DFT results

[M08-SO] K2Li2ThO4 (space group C2/m), -2.25% equibiaxial strain in (001): calculated direct gap E_g,dir = 7.088 eV
[DFT (PBEsol)] Bi6WO12 (space group R-3), +4.5% shear strain between [1-100] and [11-20]: lowest q = 0 optical phonon frequency ν_opt (minus sign if imaginary) = 65.17 cm^-1, ⟨ε_∞⟩ = 7.173, long-wavelength refractive index n_∞ averaged over polarisation directions = 2.678
[PET-MAD-S 1.6 (machine-learned potential)] SrTaIr2Al (space group I-4m2): formation energy from the elements = -0.69 eV atom⁻¹
[r2SCAN+D3(BJ)-ATM] Ag2SiS3 (space group Cc), uniaxially strained by -3% along [010], zero transverse strain: ⟨ε_∞⟩ = 6.356, long-wavelength refractive index n_∞ averaged over polarisation directions = 2.521
[HSE06 hybrid DFT] Ga3BP4 (space group P-4m2), +1.5% equibiaxial strain in (001): a = 3.724 Å, c-axis lattice parameter = 10.57 Å, mass density = 3.897 g/cc, mean nearest-neighbour distance = 2.259 Å, shortest Ga–neighbor distance in the first coordination shell = 2.332 Å, longest Ga bond length in the first coordination shell = 2.343 Å
[r2SCAN+rVV10] AgTaO3 (space group R-3c) (remark: doubtful: it includes the strain energy of another functional's geometry): formation energy from the elements = -2.30 eV atom⁻¹
[HSE06 hybrid DFT] CsN3 (space group R-3m): calculated direct gap E_g,dir = 5.225 eV
[HSEsol] Ti2NiAl8 (space group P4/mmm), in the unit cell of Zr2NiAl8: near-Fermi-level density of states (DOS, window half-width ≈ 0.4 eV) = 0.374 states/eV per atom
[Stillinger-Weber (force field)] Cd2HgSe2Te (space group P3m1): lowest q = 0 optical phonon frequency ν_opt (minus sign if imaginary) = 42.47 cm^-1
[PET-MAD-S 1.6 (machine-learned potential)] VCrB2 (space group Amm2), at 2.5 GPa: lowest q = 0 optical phonon frequency ν_opt (minus sign if imaginary) = 280.9 cm^-1
[PET-OMAD-S (machine-learned potential)] ordered Sn0.125Ge0.125Si0.75 (space group P-42m): volume = 21.9 Å³ per atom
[DD-RSH-CAM] YC3O6H3 (space group R3m): calculated E_gap = 8.37 eV
[PBEsol+DMFT] WMoSi (space group Pmmn): calculated E_gap = 0.00 eV
[HSE06 hybrid DFT] Cr3Si-type Nb3Pt: calculated E_gap = 0.00 eV; vs observed: band gap = 0 eV (A15, a metal, no gap)
[WC] Y3AlO (space group Pm-3m): bulk modulus B = 88 GPa
[r2SCAN-L] Cu5Ge (space group R32), +2.4% equibiaxial strain in (0001): volume = 12.7 Å³ per atom